{"compound": "(001)-oriented polar orthorhombic Hf0.5Zr0.5O2 (space group Pca2_1) between short-circuited titanium-terminated TiN(111) electrodes", "system": "8 cation planes thick, ordered alloy, rock-salt TiN strained to fit the film, abrupt single-domain model, polarization counted from cubic fluorite, with Sc in place of all the outermost cations and 1/2 O removed for each outermost cation at its top interface, polarized away from the top interface", "method": "spin-polarized r²SCAN+rVV10 on geometries relaxed without spin", "remark": "the same calculation in HSE06 missed its lab check; the film became distorted at an interface", "electron barrier (interface that the polarization points away from) [eV]": 1.96, "electron barrier (interface that the polarization points toward) [eV]": 0.38, "hole barrier (interface that the polarization points away from) [eV]": 2.63, "hole barrier (interface that the polarization points toward) [eV]": 4.21}
{"compound": "PbTiO3(001) thin-film capacitor (polar tetragonal P4mm phase) with O-terminated IrO2(110) electrodes at zero bias (short circuit)", "system": "11 cation planes thick, ending in TiO2, rutile IrO2 strained to fit the film, abrupt single-domain model", "method": "spin-polarized r²SCAN+rVV10 on geometries relaxed without spin", "remark": "the same calculation in HSE06 missed its lab check; an electrode reconstructed; a band edge is near the Fermi level in r2SCAN+rVV10, so carriers may spill into the film", "electron barrier (interface that the polarization points away from) [eV]": 1.80, "electron barrier (interface that the polarization points toward) [eV]": 1.31, "hole barrier (interface that the polarization points away from) [eV]": 0.20, "hole barrier (interface that the polarization points toward) [eV]": 0.69}
{"compound": "shorted capacitor of wurtzite Al0.67Sc0.33N (0001) between a tungsten (110) bottom electrode and an aluminum (111) top electrode", "system": "8 cation planes thick, ordered alloy with zigzag chains of the rarer cation, bcc W and fcc Al strained to fit the film, abrupt single-domain model, polarized away from the top interface", "method": "RPBE on r²SCAN+rVV10 geometries", "remark": "the same calculation in HSE06 missed its lab check; an electrode reconstructed", "electron barrier (interface that the polarization points away from) [eV]": 0.88, "electron barrier (interface that the polarization points toward) [eV]": 1.33, "hole barrier (interface that the polarization points away from) [eV]": 2.19, "hole barrier (interface that the polarization points toward) [eV]": 1.74}
{"compound": "wurtzite-type Al0.67Sc0.33N(0001) capacitor with Ti-terminated TiN(111) electrodes at zero bias", "system": "8 cation planes thick, ordered alloy with zigzag chains of the rarer cation, rock-salt TiN strained to fit the film, single domain, with Al in place of the metal of the electrode's first plane at its top interface, polarized toward the top interface", "method": "TASK on r²SCAN+rVV10 geometries", "remark": "the same calculation in HSE06 missed its lab check; the electrode is strained by up to 5.6%", "electron barrier (interface that the polarization points away from) [eV]": 0.92, "electron barrier (interface that the polarization points toward) [eV]": 2.09, "hole barrier (interface that the polarization points away from) [eV]": 3.10, "hole barrier (interface that the polarization points toward) [eV]": 1.93}
{"compound": "(001)-oriented polar orthorhombic Hf0.5Zr0.5O2 (space group Pca2_1) between short-circuited oxygen-terminated RuO2(100) electrodes", "system": "8 cation planes thick, ordered alloy, rutile RuO2 strained to fit the film, abrupt single-domain model, polarization counted from cubic fluorite, with 1/2 O added and 1/2 H added for each outermost cation at its top interface, polarized away from the top interface", "method": "PBEsol with a finer k-mesh on r²SCAN+rVV10 geometries", "remark": "the same calculation in HSE06 missed its lab check; sensitive to spin; the film became distorted at an interface", "electron barrier (interface that the polarization points away from) [eV]": 3.33, "electron barrier (interface that the polarization points toward) [eV]": 1.84, "hole barrier (interface that the polarization points away from) [eV]": 0.71, "hole barrier (interface that the polarization points toward) [eV]": 2.20}
{"compound": "shorted metal-ferroelectric-metal structure of Pca2_1 Hf0.5Zr0.5O2(111) with Ru(0001) as top and bottom electrodes", "system": "6 cation planes thick, ordered alloy, hcp Ru strained to fit the film, abrupt single-domain model, polarization counted from cubic fluorite, with Mg in place of all the outermost cations and 1 O removed for each outermost cation at its top interface, polarized away from the top interface", "method": "RPBE on r²SCAN+rVV10 geometries", "remark": "the same calculation in HSE06 missed its lab check", "electron barrier (interface that the polarization points away from) [eV]": 2.64, "electron barrier (interface that the polarization points toward) [eV]": 1.75, "hole barrier (interface that the polarization points away from) [eV]": 1.47, "hole barrier (interface that the polarization points toward) [eV]": 2.36}
{"compound": "shorted metal-ferroelectric-metal structure of Pca2_1 ZrO2(001) with Mo(110) as top and bottom electrodes", "system": "8 cation planes thick, bcc Mo strained to fit the film, abrupt single-domain model, polarization counted from cubic fluorite, with 1 O removed for each outermost cation at its top interface, polarized toward the top interface", "method": "HSE06 band edges on the r²SCAN+rVV10 line-up", "remark": "this method missed its lab check", "electron barrier (interface that the polarization points away from) [eV]": 1.70, "electron barrier (interface that the polarization points toward) [eV]": 0.84, "hole barrier (interface that the polarization points away from) [eV]": 3.85, "hole barrier (interface that the polarization points toward) [eV]": 4.71}
{"compound": "wurtzite-type ZnO(0001) capacitor with Ti-terminated TiN(111) electrodes at zero bias", "system": "8 cation planes thick, rock-salt TiN strained to fit the film, single domain", "method": "PBEsol on r²SCAN+rVV10 geometries", "remark": "the same calculation in HSE06 missed its lab check; an interface reacted; sensitive to the k-mesh; carriers spilled into the film in r2SCAN+rVV10, so barriers and fields reflect a pinned band edge, not the interface", "electron barrier (interface that the polarization points away from) [eV]": -1.27, "electron barrier (interface that the polarization points toward) [eV]": -0.84, "hole barrier (interface that the polarization points away from) [eV]": 1.97, "hole barrier (interface that the polarization points toward) [eV]": 1.54}
{"compound": "ferroelectric t-PbZr0.5Ti0.5O3(001) (P4mm) between (001)-oriented rhodium plates with no voltage across them", "system": "16 cation planes thick, ending in (Zr,Ti)O2 below and PbO above, ordered alloy, fcc Rh strained to fit the film, single domain, polarized away from the top interface", "method": "TASK on r²SCAN+rVV10 geometries", "remark": "the same calculation in HSE06 missed its lab check; the electrode is strained by up to 6.0%; an interface reacted", "electron barrier (interface that the polarization points away from) [eV]": 1.38, "electron barrier (interface that the polarization points toward) [eV]": 0.93, "hole barrier (interface that the polarization points away from) [eV]": 2.02, "hole barrier (interface that the polarization points toward) [eV]": 2.48}
{"compound": "wurtzite ZnO(0001) capacitor with short-circuited Ag(111) electrodes", "system": "8 cation planes thick, fcc Ag strained to fit the film, abrupt single-domain model", "method": "HSE06 band edges on the r²SCAN+rVV10 line-up", "remark": "this method missed its lab check; sensitive to the k-mesh; a band edge is near the Fermi level in r2SCAN+rVV10, so carriers may spill into the film", "electron barrier (interface that the polarization points away from) [eV]": 0.43, "electron barrier (interface that the polarization points toward) [eV]": 0.09, "hole barrier (interface that the polarization points away from) [eV]": 2.12, "hole barrier (interface that the polarization points toward) [eV]": 2.47}
{"compound": "a shorted capacitor of polar (Pca21) Hf0.5Zr0.5O2 (001) between HfN(110) electrodes", "system": "8 cation planes thick, ordered alloy, rock-salt HfN strained to fit the film, abrupt single-domain model, polarization counted from cubic fluorite", "method": "HSE06 band edges on the r²SCAN+rVV10 line-up", "remark": "this method missed its lab check; the electrode is strained by up to 5.1%; electrons in the film probably pin an interface's barrier", "electron barrier (interface that the polarization points away from) [eV]": 1.23, "electron barrier (interface that the polarization points toward) [eV]": 0.67, "hole barrier (interface that the polarization points away from) [eV]": 4.50, "hole barrier (interface that the polarization points toward) [eV]": 5.07}
{"compound": "(001)-oriented polar orthorhombic Hf0.5Zr0.5O2 (space group Pca2_1) between short-circuited oxygen-terminated IrO2(100) electrodes", "system": "8 cation planes thick, ordered alloy, rutile IrO2 strained to fit the film, abrupt single-domain model, polarization counted from cubic fluorite, with 1/2 O added and 1/2 H added for each outermost cation at its top interface, polarized away from the top interface", "method": "r²SCAN+rVV10", "remark": "the same calculation in HSE06 missed its lab check", "electron barrier (interface that the polarization points away from) [eV]": 3.83, "electron barrier (interface that the polarization points toward) [eV]": 1.65, "hole barrier (interface that the polarization points away from) [eV]": 0.79, "hole barrier (interface that the polarization points toward) [eV]": 2.97}
{"compound": "a shorted capacitor of wurtzite Al0.67Sc0.33N (0001) between Pt(111) electrodes", "system": "8 cation planes thick, ordered alloy with zigzag chains of the rarer cation, fcc Pt strained to fit the film, abrupt single-domain model, with Ga in place of all the outermost cations at its top interface, polarized toward the top interface", "method": "LDA on r²SCAN+rVV10 geometries", "remark": "the same calculation in HSE06 missed its lab check", "electron barrier (interface that the polarization points away from) [eV]": 1.44, "electron barrier (interface that the polarization points toward) [eV]": 1.87, "hole barrier (interface that the polarization points away from) [eV]": 1.31, "hole barrier (interface that the polarization points toward) [eV]": 0.88}
{"compound": "short-circuited WN/wz-Al0.86B0.14N/WN heterostructure (N-terminated electrodes, all layers (0001)-oriented)", "system": "8 cation planes thick, ordered alloy with zigzag chains of the rarer cation, NiAs-type WN strained to fit the film, abrupt single-domain model", "method": "PBEsol with a finer k-mesh on r²SCAN+rVV10 geometries", "remark": "the same calculation in HSE06 missed its lab check; the electrode is strained by up to 5.5%; an electrode reconstructed", "electron barrier (interface that the polarization points away from) [eV]": 3.65, "electron barrier (interface that the polarization points toward) [eV]": 4.10, "hole barrier (interface that the polarization points away from) [eV]": 0.81, "hole barrier (interface that the polarization points toward) [eV]": 0.37}
{"compound": "a shorted capacitor of tetragonal (P4mm) PbZr0.5Ti0.5O3 (001) between Ir(001) electrodes", "system": "17 cation planes thick, ending in PbO, ordered alloy, fcc Ir strained to fit the film, abrupt single-domain model", "method": "PBEsol with a finer k-mesh on r²SCAN+rVV10 geometries", "remark": "the same calculation in HSE06 missed its lab check", "electron barrier (interface that the polarization points away from) [eV]": 1.19, "electron barrier (interface that the polarization points toward) [eV]": 1.27, "hole barrier (interface that the polarization points away from) [eV]": 1.20, "hole barrier (interface that the polarization points toward) [eV]": 1.12}
{"compound": "shorted metal-ferroelectric-metal structure of Pca2_1 Hf0.5Zr0.5O2(001) with W(110) as top and bottom electrodes", "system": "8 cation planes thick, ordered alloy, bcc W strained to fit the film, abrupt single-domain model, polarization counted from cubic fluorite, with Ta in place of the metal of the electrode's first plane at its top interface, polarized toward the top interface", "method": "LDA on r²SCAN+rVV10 geometries", "remark": "the same calculation in HSE06 missed its lab check", "electron barrier (interface that the polarization points away from) [eV]": 1.21, "electron barrier (interface that the polarization points toward) [eV]": 1.14, "hole barrier (interface that the polarization points away from) [eV]": 2.78, "hole barrier (interface that the polarization points toward) [eV]": 2.85}
{"compound": "Pca2_1 Hf0.5Zr0.5O2(111) ferroelectric capacitor with Pt(111) electrodes under short-circuit boundary conditions", "system": "6 cation planes thick, ordered alloy, fcc Pt strained to fit the film, abrupt single-domain model, polarization counted from cubic fluorite, with Nb in place of all the outermost cations and 1/2 O added for each outermost cation at its top interface, polarized away from the top interface", "method": "PBEsol on r²SCAN+rVV10 geometries", "remark": "the same calculation in HSE06 missed its lab check; an electrode reconstructed", "electron barrier (interface that the polarization points away from) [eV]": 1.73, "electron barrier (interface that the polarization points toward) [eV]": 2.12, "hole barrier (interface that the polarization points away from) [eV]": 2.26, "hole barrier (interface that the polarization points toward) [eV]": 1.87}
{"compound": "short-circuited capacitor of tetragonal P4mm BaTiO3 (001) between a SrO-terminated SrRuO3(001) bottom electrode and an Al(001) top electrode", "system": "17 cation planes thick, ending in TiO2, cubic perovskite SrRuO3 and fcc Al strained to fit the film, abrupt single-domain model, polarized away from the top interface", "method": "RPBE on r²SCAN+rVV10 geometries", "remark": "the same calculation in HSE06 missed its lab check; an electrode reconstructed; sensitive to spin; carriers spilled into the film in r2SCAN+rVV10, so barriers and fields reflect a pinned band edge, not the interface", "electron barrier (interface that the polarization points away from) [eV]": -0.28, "electron barrier (interface that the polarization points toward) [eV]": 0.07, "hole barrier (interface that the polarization points away from) [eV]": 2.20, "hole barrier (interface that the polarization points toward) [eV]": 1.85}
{"compound": "a shorted capacitor of polar (Pca21) Hf0.5Zr0.5O2 (001) on Ti-ended TiN(111) and under Ir(111)", "system": "8 cation planes thick, ordered alloy, rock-salt TiN and fcc Ir strained to fit the film, abrupt single-domain model, polarization counted from cubic fluorite, polarized away from the top interface", "method": "LDA on r²SCAN+rVV10 geometries", "remark": "the same calculation in HSE06 missed its lab check; the top electrode is strained by up to 6.9%; the film became distorted at an interface", "electron barrier (interface that the polarization points away from) [eV]": 1.75, "electron barrier (interface that the polarization points toward) [eV]": 0.35, "hole barrier (interface that the polarization points away from) [eV]": 2.19, "hole barrier (interface that the polarization points toward) [eV]": 3.58}